Relaxed structures from a DFT study of these cases:
- a 2-atom Ru cluster on monolayer MoTe2
- a single Ru adatom on monolayer MoTe2
- a 3-atom Ru cluster on monolayer MoTe2
- a 4-atom Ru cluster on monolayer MoTe2
- a 5-atom Ru cluster on monolayer MoTe2
- a 6-atom Ru cluster on monolayer MoTe2

They can include metastable forms and reference structures, such as a clean host or a free molecule. Learned potentials proposed many of the starting structures, and made any amorphous part.

A slab (Mo16RuTe32, net moment 2 μB), relaxed in r2SCAN+rVV10:
49
Lattice="14.1584 0 0 7.0792 12.2615 0 0 0 22.1" pbc="T T F"
Te 1.765 1.024 1.976
Te 5.313 1.034 1.975
Te 8.847 1.034 1.975
Te 12.392 1.024 1.975
Te 3.541 4.088 1.975
Te 10.62 4.086 1.978
Te 14.158 4.082 1.976
Te 12.375 7.149 1.974
Te 15.94 7.15 1.975
Te 7.079 10.219 1.978
Te 10.609 10.208 1.974
Te 14.158 10.218 1.985
Te 17.708 10.21 1.975
Te 7.081 4.141 2.086
Te 5.357 7.127 2.086
Te 8.801 7.125 2.088
Mo 7.08 0.009 3.773
Mo 10.619 0 3.761
Mo 1.777 3.069 3.774
Mo 5.263 3.06 3.794
Mo 8.895 3.058 3.796
Mo 12.383 3.066 3.776
Mo 10.648 6.093 3.795
Mo 14.157 6.133 3.758
Mo 17.671 6.093 3.794
Mo 8.831 9.241 3.795
Mo 12.38 9.191 3.773
Mo 15.937 9.193 3.773
Mo 19.485 9.24 3.796
Mo 7.077 12.257 3.775
Mo 10.62 12.259 3.758
Mo 7.077 6.129 3.94
Te 1.77 1.022 5.558
Te 5.291 0.995 5.568
Te 8.868 0.993 5.571
Te 12.389 1.022 5.562
Te 3.524 4.078 5.602
Te 10.635 4.078 5.603
Te 14.159 4.088 5.558
Te 12.42 7.15 5.57
Te 15.896 7.15 5.568
Te 7.079 10.237 5.603
Te 10.633 10.247 5.57
Te 14.158 10.218 5.56
Te 17.683 10.249 5.571
Te 7.08 3.878 5.69
Te 5.128 7.258 5.69
Te 9.031 7.258 5.69
Ru 7.08 6.131 6.776

A slab (Mo16RuTe32, net moment 2 μB), relaxed in PBEsol:
49
Lattice="13.9651 0 0 6.9826 12.0942 0 0 0 21.7983" pbc="T T F"
Te 1.74 1.011 1.917
Te 5.24 1.022 1.915
Te 8.725 1.022 1.915
Te 12.224 1.011 1.916
Te 3.49 4.031 1.907
Te 10.475 4.031 1.907
Te 13.965 4.026 1.917
Te 12.206 7.051 1.915
Te 15.725 7.051 1.916
Te 6.982 10.079 1.907
Te 10.463 10.069 1.915
Te 13.965 10.079 1.93
Te 17.467 10.069 1.915
Te 6.983 4.089 2.023
Te 5.287 7.026 2.023
Te 8.678 7.026 2.024
Mo 3.493 -0.001 3.707
Mo 6.983 0.013 3.724
Mo 10.473 -0.001 3.706
Mo 1.756 3.029 3.723
Mo 5.186 3.025 3.741
Mo 8.778 3.025 3.741
Mo 12.209 3.028 3.723
Mo 3.467 6.003 3.741
Mo 10.499 6.003 3.741
Mo 13.965 6.049 3.707
Mo 5.263 9.114 3.741
Mo 8.703 9.114 3.741
Mo 12.208 9.064 3.724
Mo 15.722 9.064 3.724
Mo 6.982 12.083 3.723
Mo 6.982 6.047 3.884
Te 1.745 1.008 5.515
Te 5.218 0.986 5.527
Te 8.747 0.986 5.528
Te 12.22 1.008 5.516
Te 13.965 4.031 5.515
Te 12.248 7.05 5.528
Te 15.682 7.05 5.528
Te 10.484 10.106 5.528
Te 13.965 10.079 5.518
Te 17.447 10.106 5.528
Te 6.982 3.82 5.648
Te 3.478 4.024 5.567
Te 10.487 4.024 5.567
Te 5.054 7.16 5.648
Te 8.912 7.161 5.648
Te 6.982 10.093 5.567
Ru 6.983 6.047 6.729

A slab (Mo16RuTe32, net moment 2 μB), relaxed in rev-vdW-DF2:
49
Lattice="14.1524 0 0 7.0762 12.2564 0 0 0 22.0907" pbc="T T F"
Te 1.764 1.024 1.96
Te 5.31 1.036 1.959
Te 8.842 1.036 1.959
Te 12.388 1.024 1.96
Te 3.537 4.085 1.953
Te 10.615 4.085 1.953
Te 14.152 4.08 1.961
Te 12.37 7.145 1.959
Te 15.935 7.145 1.959
Te 7.076 10.215 1.953
Te 10.604 10.204 1.959
Te 14.152 10.214 1.973
Te 17.701 10.204 1.959
Te 7.076 4.14 2.067
Te 5.354 7.122 2.067
Te 8.798 7.122 2.068
Mo 7.076 0.013 3.774
Mo 10.613 -0.001 3.757
Mo 1.778 3.069 3.773
Mo 5.257 3.064 3.792
Mo 8.895 3.064 3.792
Mo 12.375 3.068 3.773
Mo 3.514 6.085 3.792
Mo 10.64 6.085 3.792
Mo 14.152 6.131 3.757
Mo 5.332 9.235 3.792
Mo 8.821 9.236 3.792
Mo 12.372 9.186 3.774
Mo 15.932 9.186 3.774
Mo 7.076 12.247 3.773
Mo 10.616 12.255 3.757
Mo 7.075 6.128 3.931
Te 1.768 1.022 5.572
Te 5.288 0.999 5.584
Te 8.864 0.999 5.584
Te 12.384 1.022 5.572
Te 3.524 4.077 5.622
Te 10.629 4.077 5.621
Te 14.152 4.085 5.572
Te 12.413 7.144 5.584
Te 15.892 7.144 5.584
Te 7.076 10.23 5.621
Te 10.625 10.242 5.584
Te 14.153 10.214 5.574
Te 17.68 10.242 5.584
Te 7.076 3.877 5.707
Te 5.126 7.254 5.707
Te 9.027 7.254 5.707
Ru 7.077 6.128 6.794

A slab (Mo16RuTe32, net moment 2 μB), relaxed in r2SCAN+rVV10:
49
Lattice="14.1584 0 0 7.0792 12.2615 0 0 0 22.1" pbc="T T F"
Te 14.158 10.016 1.832
Te 3.411 4.158 1.871
Te 10.75 4.16 1.873
Te 1.764 1.041 1.988
Te 12.392 1.043 1.989
Te 14.16 4.083 2.015
Te 12.385 7.136 2.004
Te 15.932 7.135 2.004
Te 5.293 7.15 1.993
Te 8.865 7.15 1.994
Te 7.079 10.225 2.045
Te 10.627 10.204 1.98
Te 17.688 10.206 1.98
Te 5.303 0.986 2.058
Te 8.852 0.99 2.054
Te 7.083 4.121 2.083
Mo 14.153 11.796 3.747
Mo 14.157 0.06 3.798
Ru 7.078 2.046 3.776
Mo 1.79 3.097 3.804
Mo 12.37 3.099 3.805
Mo 4.936 3.305 3.817
Mo 9.223 3.312 3.821
Mo 3.525 6.101 3.8
Mo 10.635 6.103 3.802
Mo 14.159 6.128 3.795
Mo 7.079 6.23 3.808
Mo 8.898 9.173 3.793
Mo 12.424 9.187 3.781
Mo 15.892 9.187 3.78
Mo 19.417 9.173 3.792
Mo 10.548 12.221 3.786
Mo 17.765 12.223 3.786
Te 5.304 1.006 5.507
Te 8.855 1.014 5.509
Te 7.084 4.128 5.516
Te 7.078 10.22 5.544
Te 1.77 1.036 5.602
Te 12.386 1.037 5.602
Te 14.16 4.091 5.588
Te 5.291 7.162 5.611
Te 8.868 7.162 5.612
Te 12.392 7.156 5.581
Te 15.926 7.155 5.58
Te 10.638 10.209 5.594
Te 17.677 10.21 5.593
Te 3.399 4.172 5.745
Te 10.766 4.175 5.747
Te 14.159 10.06 5.707

A slab (Mo16RuTe32, net moment 2 μB), relaxed in PBEsol:
49
Lattice="13.9651 0 0 6.9826 12.0942 0 0 0 21.7983" pbc="T T F"
Te 3.353 4.107 1.792
Te 10.614 4.107 1.793
Te 13.966 9.889 1.785
Te 1.74 1.026 1.923
Te 12.223 1.027 1.924
Te 13.966 4.029 1.948
Te 12.218 7.044 1.942
Te 15.713 7.044 1.942
Te 5.216 7.06 1.924
Te 8.749 7.06 1.925
Te 10.489 10.065 1.923
Te 17.44 10.066 1.923
Te 5.237 0.975 2.015
Te 8.726 0.977 2.014
Te 6.985 4.076 2.028
Te 6.982 10.084 1.983
Mo 13.964 0.06 3.743
Ru 6.981 2.028 3.73
Mo 1.763 3.052 3.745
Mo 12.204 3.054 3.745
Mo 4.851 3.277 3.748
Mo 3.475 6.02 3.744
Mo 10.491 6.021 3.745
Mo 13.965 6.045 3.743
Mo 6.982 6.16 3.746
Mo 8.778 9.05 3.742
Mo 12.252 9.056 3.74
Mo 15.678 9.056 3.74
Mo 19.151 9.05 3.742
Mo 13.961 11.613 3.731
Mo 10.396 12.053 3.739
Mo 17.531 12.054 3.74
Mo 9.114 3.281 3.75
Te 5.236 0.983 5.459
Te 8.728 0.987 5.462
Te 13.966 4.03 5.541
Te 6.985 4.077 5.459
Te 12.22 7.049 5.543
Te 15.712 7.049 5.542
Te 6.982 10.083 5.501
Te 1.742 1.025 5.561
Te 12.222 1.025 5.561
Te 5.215 7.064 5.565
Te 8.75 7.063 5.564
Te 10.491 10.068 5.557
Te 17.438 10.069 5.557
Te 3.35 4.111 5.699
Te 10.619 4.112 5.7
Te 13.966 9.899 5.689

A slab (Mo16RuTe32, net moment 2 μB), relaxed in rev-vdW-DF2:
49
Lattice="14.1524 0 0 7.0762 12.2564 0 0 0 22.0907" pbc="T T F"
Te 3.406 4.158 1.837
Te 10.748 4.159 1.838
Te 14.153 10.028 1.83
Te 1.765 1.039 1.968
Te 5.309 0.986 2.048
Te 8.842 0.988 2.047
Te 12.386 1.04 1.969
Te 14.153 4.082 1.996
Te 12.382 7.138 1.989
Te 15.924 7.138 1.99
Te 5.288 7.155 1.969
Te 8.865 7.155 1.97
Te 7.076 10.22 2.028
Te 10.629 10.202 1.968
Te 17.675 10.203 1.969
Te 7.079 4.131 2.064
Mo 14.152 0.061 3.794
Ru 7.075 2.054 3.775
Mo 1.791 3.093 3.795
Mo 12.362 3.094 3.796
Mo 4.928 3.317 3.799
Mo 9.225 3.321 3.8
Mo 3.525 6.099 3.795
Mo 10.629 6.099 3.795
Mo 14.152 6.125 3.794
Mo 7.076 6.238 3.796
Mo 8.895 9.172 3.793
Mo 12.418 9.181 3.79
Mo 15.886 9.181 3.79
Mo 19.409 9.172 3.793
Mo 14.149 11.779 3.781
Mo 10.541 12.217 3.789
Mo 17.762 12.217 3.79
Te 5.309 0.996 5.522
Te 8.842 1 5.523
Te 7.078 4.131 5.522
Te 1.768 1.037 5.617
Te 12.384 1.037 5.617
Te 14.153 4.083 5.595
Te 12.383 7.144 5.597
Te 15.923 7.143 5.597
Te 5.288 7.158 5.621
Te 8.865 7.158 5.621
Te 7.076 10.219 5.558
Te 10.632 10.205 5.613
Te 17.673 10.206 5.613
Te 14.153 10.04 5.745
Te 3.403 4.162 5.756
Te 10.752 4.163 5.756

A slab (Mo16Ru2Te32, net moment 4 μB), relaxed in r2SCAN+rVV10:
50
Lattice="14.1584 0 0 7.0792 12.2615 0 0 0 22.1" pbc="T T F"
Te 1.785 1.04 2.003
Te 8.868 1.021 1.976
Te 12.401 1.021 1.992
Te 10.6 4.078 1.988
Te 14.156 4.089 1.978
Te 8.835 7.139 1.98
Te 12.378 7.146 1.99
Te 5.318 7.165 1.974
Te 15.928 7.15 1.969
Te 7.085 10.228 1.99
Te 10.618 10.21 1.964
Te 14.159 10.216 1.965
Te 17.71 10.226 1.975
Te 5.33 1.05 2.07
Te 3.566 4.086 2.06
Te 7.018 4.054 2.098
Mo 0.012 0.006 3.79
Mo 10.621 0 3.784
Mo 8.874 3.019 3.804
Mo 12.387 3.073 3.777
Mo 15.901 3.088 3.804
Mo 10.6 6.122 3.782
Mo 14.159 6.127 3.777
Mo 7.059 6.181 3.798
Mo 17.711 6.189 3.781
Mo 5.309 9.197 3.78
Mo 8.859 9.187 3.77
Mo 12.385 9.204 3.772
Mo 15.931 9.198 3.756
Mo 10.612 12.221 3.781
Mo 14.233 12.232 3.785
Mo 5.245 3.047 3.91
Te 5.345 0.807 5.641
Te 1.812 1.043 5.588
Te 8.875 1.003 5.609
Te 12.394 1.024 5.572
Te 7.164 4.141 5.641
Te 10.632 4.084 5.584
Te 14.12 4.099 5.587
Te 5.304 7.178 5.601
Te 8.853 7.167 5.583
Te 12.383 7.154 5.562
Te 15.912 7.19 5.565
Te 7.085 10.216 5.567
Te 10.607 10.186 5.578
Te 14.184 10.176 5.57
Te 17.699 10.215 5.566
Te 3.358 4.238 5.683
Ru 5.157 2.986 6.838
Ru 3.517 1.538 7.691

A slab (Mo16Ru2Te32, net moment 4 μB), relaxed in r2SCAN+rVV10:
50
Lattice="14.1584 0 0 7.0792 12.2615 0 0 0 22.1" pbc="T T F"
Te 5.293 1.039 2.008
Te 8.834 1.021 1.99
Te 12.37 1.023 1.974
Te 7.082 4.09 1.975
Te 10.639 4.077 1.989
Te 5.311 7.149 1.967
Te 8.858 7.147 1.992
Te 12.404 7.139 1.983
Te 15.918 7.164 1.971
Te 7.08 10.216 1.963
Te 10.619 10.21 1.964
Te 14.152 10.231 1.989
Te 17.685 10.226 1.976
Te 1.749 1.049 2.071
Te 3.514 4.088 2.061
Te 14.223 4.052 2.099
Mo 7.068 0.007 3.791
Mo 10.614 0.005 3.781
Mo 12.367 3.021 3.805
Mo 5.34 3.092 3.803
Mo 8.849 3.073 3.776
Mo 7.077 6.125 3.777
Mo 10.637 6.121 3.783
Mo 14.182 6.177 3.799
Mo 17.684 6.195 3.779
Mo 5.311 9.195 3.753
Mo 8.852 9.205 3.774
Mo 12.379 9.189 3.771
Mo 15.924 9.194 3.778
Mo 10.621 12.219 3.784
Mo 21.162 12.23 3.784
Mo 1.835 3.044 3.912
Te 1.729 0.805 5.645
Te 5.262 1.047 5.588
Te 8.845 1.026 5.573
Te 12.361 1.003 5.607
Te 7.119 4.099 5.589
Te 10.607 4.084 5.583
Te 14.08 4.138 5.645
Te 5.325 7.189 5.565
Te 8.854 7.152 5.562
Te 12.385 7.166 5.582
Te 15.932 7.179 5.602
Te 7.054 10.177 5.57
Te 10.631 10.184 5.58
Te 14.152 10.215 5.568
Te 17.697 10.216 5.559
Te 3.72 4.24 5.678
Ru 1.936 2.975 6.842
Ru 3.628 1.589 7.702

A slab (Mo16Ru2Te32, net moment 4 μB), relaxed in r2SCAN+rVV10:
50
Lattice="14.1584 0 0 7.0792 12.2615 0 0 0 22.1" pbc="T T F"
Te 1.786 1.008 1.986
Te 5.298 1.035 1.971
Te 8.851 1.02 1.965
Te 12.398 1.016 1.993
Te 3.532 4.1 1.989
Te 7.066 4.095 1.976
Te 10.621 4.086 1.966
Te 14.158 4.081 1.969
Te 5.294 7.152 1.99
Te 8.832 7.155 1.972
Te 15.907 7.166 2.01
Te 7.099 10.21 1.988
Te 17.703 10.221 1.971
Te 12.371 7.176 2.065
Te 10.684 10.181 2.099
Te 14.131 10.222 2.064
Mo 3.565 0.044 3.802
Mo 7.065 0.071 3.78
Mo 5.304 3.065 3.778
Mo 8.849 3.064 3.753
Mo 12.393 3.072 3.776
Mo 15.92 3.06 3.774
Mo 7.077 6.136 3.779
Mo 10.548 6.108 3.781
Mo 14.153 6.088 3.793
Mo 17.687 6.136 3.789
Mo 8.826 9.151 3.803
Mo 15.962 9.223 3.797
Mo 19.468 9.206 3.775
Mo 7.097 12.251 3.784
Mo 17.694 12.255 3.776
Mo 12.452 9.163 3.909
Te 1.767 1.034 5.584
Te 12.393 1.02 5.563
Te 5.313 1.052 5.604
Te 8.866 1.06 5.567
Te 3.534 4.087 5.57
Te 7.079 4.087 5.558
Te 10.593 4.052 5.566
Te 14.17 4.051 5.586
Te 8.823 7.135 5.606
Te 5.306 7.157 5.57
Te 15.882 7.178 5.586
Te 7.068 10.214 5.584
Te 17.735 10.228 5.587
Te 10.545 10.262 5.641
Te 12.347 6.93 5.659
Te 14.333 10.368 5.664
Ru 12.56 9.1 6.848
Ru 14.386 7.943 7.738

A slab (Mo16Ru2Te32, net moment 4 μB), relaxed in r2SCAN+rVV10:
50
Lattice="14.1584 0 0 7.0792 12.2615 0 0 0 22.1" pbc="T T F"
Te 1.768 1.021 1.98
Te 5.312 1.021 1.994
Te 8.849 1.023 1.996
Te 12.39 1.026 1.992
Te 3.546 4.084 1.989
Te 7.082 4.086 1.994
Te 10.616 4.081 1.984
Te 14.161 4.1 2.041
Te 15.916 7.143 2.042
Te 5.308 7.153 1.981
Te 8.844 7.153 1.982
Te 12.393 7.151 2.047
Te 7.078 10.218 2.001
Te 10.615 10.223 1.981
Te 14.163 10.225 1.983
Te 17.694 10.214 1.992
Mo 3.53 -0.001 3.778
Mo 14.162 0.01 3.788
Mo 1.798 3.046 3.789
Mo 5.309 3.066 3.788
Mo 8.858 3.069 3.791
Mo 12.366 3.061 3.801
Mo 3.568 6.117 3.791
Mo 7.075 6.139 3.78
Mo 10.577 6.1 3.792
Mo 14.164 6.126 3.834
Mo 8.859 9.19 3.786
Mo 15.919 9.218 3.8
Mo 19.46 9.187 3.788
Mo 12.396 9.251 3.789
Mo 14.16 12.254 3.79
Mo 17.702 12.259 3.783
Te 1.78 1.006 5.588
Te 5.307 1.02 5.575
Te 8.851 1.021 5.578
Te 12.38 1.004 5.586
Te 14.164 3.975 5.645
Te 3.545 4.083 5.589
Te 7.079 4.09 5.576
Te 10.614 4.083 5.603
Te 5.326 7.152 5.589
Te 8.822 7.153 5.586
Te 12.302 7.205 5.564
Te 16.025 7.205 5.65
Te 7.08 10.217 5.572
Te 10.606 10.241 5.585
Te 14.159 10.226 5.602
Te 17.707 10.233 5.586
Ru 14.088 6.161 6.92
Ru 13.357 6.502 9.016

A slab (Mo16Ru2Te32, net moment 6 μB), relaxed in r2SCAN+rVV10:
50
Lattice="14.1584 0 0 7.0792 12.2615 0 0 0 22.1" pbc="T T F"
Te 3.533 4.084 1.946
Te 7.091 4.069 1.948
Te 5.299 7.173 1.95
Te 1.754 1.012 1.965
Te 5.321 1.01 1.956
Te 8.858 1.025 1.998
Te 12.394 1.024 2.005
Te 10.62 4.134 2.044
Te 14.143 4.08 1.966
Te 15.922 7.168 1.959
Te 7.12 10.195 2.045
Te 14.139 10.206 2.009
Te 17.705 10.224 1.999
Te 8.861 7.159 2.065
Te 12.367 7.16 2.062
Te 10.615 10.196 2.062
Mo 5.312 3.061 3.738
Mo 15.921 3.062 3.748
Mo 7.014 6.093 3.738
Mo 17.695 6.136 3.739
Mo 0.005 0.004 3.801
Mo 10.624 0.003 3.795
Mo 3.541 0.054 3.759
Mo 8.843 3.07 3.792
Mo 12.395 3.067 3.8
Mo 14.202 6.106 3.762
Mo 5.31 9.189 3.794
Mo 15.927 9.199 3.786
Mo 14.16 12.26 3.784
Mo 10.608 6.138 3.887
Mo 8.851 9.182 3.887
Mo 12.416 9.212 3.853
Te 3.54 4.087 5.527
Te 8.848 1.024 5.582
Te 12.391 1.024 5.594
Te 1.771 1.055 5.572
Te 5.318 1.056 5.559
Te 7.042 4.065 5.559
Te 10.619 4.061 5.622
Te 14.187 4.071 5.572
Te 5.273 7.131 5.56
Te 12.512 7.114 5.641
Te 15.961 7.143 5.56
Te 7.059 10.23 5.624
Te 14.192 10.238 5.614
Te 17.698 10.217 5.584
Te 10.648 10.347 5.639
Te 8.684 7.054 5.664
Ru 10.578 8.16 7
Ru 10.235 8.06 9.238

A slab (Mo16Ru2Te32, net moment 2 μB), relaxed in r2SCAN+rVV10:
50
Lattice="14.1584 0 0 7.0792 12.2615 0 0 0 22.1" pbc="T T F"
Te 3.416 4.166 1.873
Te 14.235 4.175 1.868
Te 5.175 7.226 1.884
Te 12.467 7.226 1.889
Te 14.14 10.114 1.875
Te 17.647 10.112 1.865
Te 8.802 0.865 1.959
Te 1.74 1.064 2.032
Te 6.94 4.171 2.034
Te 10.744 4.208 1.963
Te 7.025 10.218 2.031
Te 10.616 10.216 2.019
Te 5.357 1.077 2.094
Te 12.264 1.087 2.086
Te 8.82 7.092 2.086
Te 15.902 7.166 2.06
Mo 3.531 0.012 3.793
Mo 14.101 0.025 3.794
Mo 10.265 2.246 3.798
Ru 7.397 2.261 3.806
Mo 15.895 3.204 3.793
Mo 4.976 3.267 3.792
Mo 12.647 3.322 3.795
Ru 8.817 4.709 3.803
Mo 3.564 6.113 3.792
Mo 14.084 6.12 3.794
Mo 6.748 6.322 3.793
Mo 10.887 6.306 3.795
Mo 8.827 9.191 3.793
Mo 12.466 9.167 3.793
Mo 19.319 9.172 3.793
Mo 15.895 9.269 3.793
Mo 14.159 11.921 3.793
Mo 17.585 11.907 3.795
Te 5.36 1.079 5.492
Te 12.266 1.086 5.504
Te 8.819 7.091 5.502
Te 15.903 7.166 5.526
Te 8.806 0.861 5.638
Te 1.742 1.065 5.554
Te 6.935 4.176 5.565
Te 10.75 4.208 5.634
Te 7.025 10.217 5.556
Te 10.617 10.217 5.567
Te 3.416 4.166 5.711
Te 14.238 4.175 5.72
Te 5.175 7.226 5.701
Te 12.468 7.227 5.698
Te 14.14 10.114 5.711
Te 17.648 10.109 5.722

A slab (Mo16Ru2Te32, net moment 2 μB), relaxed in PBEsol:
50
Lattice="13.9651 0 0 6.9826 12.0942 0 0 0 21.7983" pbc="T T F"
Te 5.233 1.037 1.935
Te 8.704 1.011 1.936
Te 12.183 1.021 1.902
Te 6.992 4.034 1.921
Te 10.5 4.024 1.943
Te 5.235 7.043 1.902
Te 12.239 7.044 1.934
Te 8.743 7.053 1.943
Te 15.699 7.065 1.916
Te 6.976 10.056 1.88
Te 10.484 10.064 1.899
Te 13.952 10.092 1.937
Te 17.433 10.089 1.916
Te 1.719 1.02 2.004
Te 3.475 4.027 1.989
Te 14.023 4.005 2.033
Mo 6.959 0.011 3.743
Mo 10.465 0.011 3.727
Mo 8.731 3.032 3.733
Mo 6.978 6.045 3.727
Mo 10.5 6.041 3.742
Mo 17.445 6.1 3.728
Mo 5.234 9.064 3.693
Mo 8.73 9.099 3.722
Mo 12.207 9.066 3.731
Mo 15.702 9.068 3.73
Mo 10.5 12.045 3.705
Mo 20.838 12.033 3.709
Mo 1.811 3.009 3.842
Mo 5.266 3.047 3.756
Mo 12.214 2.98 3.77
Mo 13.993 6.089 3.758
Te 1.662 0.765 5.519
Te 8.717 1.01 5.535
Te 5.251 7.093 5.524
Te 8.734 7.067 5.517
Te 6.942 10.026 5.53
Te 13.957 10.083 5.534
Te 17.454 10.077 5.512
Te 12.186 0.979 5.566
Te 5.191 1.054 5.587
Te 10.466 4.029 5.55
Te 7.023 4.052 5.551
Te 13.945 4.055 5.576
Te 12.221 7.069 5.553
Te 15.722 7.081 5.565
Te 10.485 10.072 5.554
Te 3.694 4.197 5.652
Ru 1.964 2.862 6.8
Ru 3.371 1.118 7.393

A slab (Mo16Ru2Te32, net moment 4 μB), relaxed in rev-vdW-DF2:
50
Lattice="14.1524 0 0 7.0762 12.2564 0 0 0 22.0907" pbc="T T F"
Te 5.309 7.146 1.946
Te 15.91 7.163 1.949
Te 7.076 10.209 1.938
Te 10.616 10.204 1.942
Te 5.29 1.043 1.982
Te 8.824 1.019 1.977
Te 12.359 1.022 1.951
Te 3.518 4.085 2.048
Te 7.079 4.085 1.961
Te 10.637 4.074 1.974
Te 8.855 7.143 1.977
Te 12.4 7.133 1.964
Te 14.144 10.231 1.975
Te 17.675 10.223 1.959
Te 1.748 1.05 2.065
Te 14.22 4.049 2.087
Mo 5.31 9.191 3.747
Mo 7.051 0.014 3.79
Mo 10.609 0.006 3.779
Mo 12.366 3.013 3.806
Mo 5.341 3.081 3.808
Mo 8.847 3.07 3.776
Mo 7.071 6.122 3.776
Mo 10.637 6.118 3.781
Mo 14.177 6.175 3.797
Mo 17.676 6.2 3.774
Mo 8.847 9.206 3.769
Mo 12.373 9.182 3.767
Mo 15.917 9.189 3.775
Mo 10.632 12.211 3.777
Mo 21.136 12.216 3.777
Mo 1.842 3.053 3.923
Te 1.726 0.789 5.638
Te 8.835 1.023 5.586
Te 12.353 1 5.625
Te 5.242 1.053 5.631
Te 7.122 4.098 5.606
Te 10.605 4.08 5.598
Te 5.323 7.191 5.578
Te 8.852 7.152 5.572
Te 12.382 7.162 5.598
Te 15.925 7.178 5.617
Te 7.047 10.168 5.585
Te 10.63 10.178 5.593
Te 14.144 10.213 5.579
Te 17.688 10.211 5.57
Te 14.078 4.135 5.659
Te 3.737 4.255 5.692
Ru 1.952 2.965 6.858
Ru 3.515 1.407 7.683

A slab (Mo16Ru2Te32, net moment 2 μB), relaxed in PBEsol:
50
Lattice="13.9651 0 0 6.9826 12.0942 0 0 0 21.7983" pbc="T T F"
Te 1.736 1.015 1.902
Te 5.258 1.023 1.914
Te 8.743 1.028 1.936
Te 12.217 0.998 1.92
Te 3.506 4.036 1.915
Te 7.001 4.036 1.936
Te 10.502 4.022 1.938
Te 5.218 7.044 1.933
Te 8.71 7.054 1.898
Te 6.973 10.066 1.942
Te 10.459 10.095 1.882
Te 13.994 10.104 1.901
Te 17.437 10.06 1.942
Te 13.97 4.049 1.991
Te 15.658 7.018 2.033
Te 12.243 7.07 2.003
Mo 3.488 0.006 3.692
Mo 6.995 0.002 3.727
Mo 13.966 0.004 3.727
Mo 1.799 3.006 3.729
Mo 5.24 3.032 3.729
Mo 8.748 3.039 3.744
Mo 6.985 6.06 3.73
Mo 10.419 6.052 3.707
Mo 8.749 9.055 3.722
Mo 19.183 9.052 3.741
Mo 12.224 9.192 3.71
Mo 17.462 12.088 3.733
Mo 12.228 2.984 3.756
Mo 3.514 6.001 3.757
Mo 13.917 6 3.842
Mo 15.677 9.1 3.769
Te 1.772 0.975 5.524
Te 5.237 1.011 5.512
Te 8.736 1.016 5.534
Te 6.989 4.037 5.534
Te 12.049 7.249 5.527
Te 6.989 10.067 5.517
Te 10.45 10.14 5.528
Te 12.217 0.962 5.551
Te 3.51 4.008 5.564
Te 10.538 4.048 5.586
Te 5.248 7.046 5.551
Te 8.715 7.049 5.555
Te 15.742 7.062 5.575
Te 13.957 10.121 5.566
Te 17.458 10.087 5.55
Te 14.009 3.771 5.654
Ru 13.72 5.937 6.799
Ru 11.509 5.578 7.399

A slab (Mo16Ru2Te32, net moment 4 μB), relaxed in rev-vdW-DF2:
50
Lattice="14.1524 0 0 7.0762 12.2564 0 0 0 22.0907" pbc="T T F"
Te 1.766 1.02 1.941
Te 3.558 4.09 1.95
Te 10.613 10.21 1.943
Te 14.165 10.23 1.948
Te 5.324 1.031 1.958
Te 8.854 1.039 1.972
Te 12.381 1.017 1.95
Te 7.096 4.084 1.973
Te 10.638 4.1 1.99
Te 5.285 7.141 1.973
Te 8.84 7.151 1.952
Te 7.067 10.208 1.977
Te 17.674 10.198 1.969
Te 14.168 4.108 2.058
Te 15.852 7.108 2.088
Te 12.409 7.151 2.055
Mo 3.536 -0.001 3.743
Mo 14.148 0.011 3.772
Mo 1.851 3.036 3.775
Mo 12.379 3.019 3.796
Mo 5.309 3.072 3.776
Mo 8.864 3.075 3.788
Mo 3.559 6.079 3.803
Mo 7.076 6.137 3.773
Mo 10.573 6.149 3.798
Mo 8.852 9.184 3.773
Mo 15.891 9.235 3.799
Mo 19.44 9.181 3.783
Mo 12.402 9.275 3.775
Mo 14.159 12.255 3.776
Mo 17.698 12.251 3.771
Mo 14.088 6.094 3.924
Te 1.799 0.982 5.579
Te 5.307 1.021 5.566
Te 8.852 1.024 5.583
Te 12.369 0.979 5.601
Te 3.565 4.064 5.622
Te 7.083 4.088 5.583
Te 10.675 4.122 5.623
Te 5.318 7.145 5.597
Te 8.802 7.16 5.603
Te 7.074 10.213 5.574
Te 14.15 10.245 5.621
Te 17.69 10.225 5.596
Te 10.597 10.258 5.577
Te 14.203 3.841 5.667
Te 15.992 7.194 5.654
Te 12.193 7.314 5.671
Ru 13.963 6.022 6.866
Ru 12.139 4.879 7.769

A slab (Mo16Ru2Te32, net moment 4 μB), relaxed in r2SCAN+rVV10:
50
Lattice="14.1584 0 0 7.0792 12.2615 0 0 0 22.1" pbc="T T F"
Te 1.768 1.021 1.979
Te 5.312 1.022 1.993
Te 8.849 1.024 1.996
Te 12.39 1.026 1.991
Te 3.548 4.084 1.989
Te 7.081 4.086 1.995
Te 10.618 4.082 1.985
Te 14.161 4.099 2.042
Te 15.915 7.143 2.042
Te 5.307 7.153 1.981
Te 8.844 7.152 1.983
Te 12.394 7.151 2.048
Te 7.077 10.218 2.001
Te 10.615 10.223 1.98
Te 14.164 10.225 1.983
Te 17.694 10.213 1.991
Mo 3.53 0 3.778
Mo 14.162 0.011 3.788
Mo 1.799 3.045 3.788
Mo 5.31 3.065 3.789
Mo 8.859 3.07 3.791
Mo 12.365 3.06 3.802
Mo 3.567 6.117 3.791
Mo 7.074 6.139 3.779
Mo 10.579 6.101 3.794
Mo 14.162 6.126 3.834
Mo 8.859 9.191 3.785
Mo 15.919 9.218 3.8
Mo 19.459 9.187 3.788
Mo 12.396 9.25 3.788
Mo 14.16 12.254 3.789
Mo 17.702 12.258 3.782
Te 1.78 1.006 5.588
Te 5.307 1.02 5.575
Te 8.851 1.022 5.577
Te 12.379 1.003 5.586
Te 14.165 3.975 5.64
Te 3.546 4.083 5.59
Te 7.08 4.09 5.576
Te 10.614 4.084 5.603
Te 5.326 7.152 5.589
Te 8.821 7.153 5.585
Te 12.303 7.206 5.569
Te 7.08 10.217 5.571
Te 10.606 10.241 5.584
Te 14.159 10.226 5.601
Te 17.707 10.233 5.586
Te 16.024 7.204 5.65
Ru 14.091 6.153 6.92
Ru 13.392 6.418 9.035
